HSE06 gives F1 Lu1 O1 in P4/nmm, tetragonal a calculated energy band gap of 6.25 eV.
HSE06 gives Ge2 Os1 in Cmce, orthorhombic a calculated energy band gap of 0.00 eV.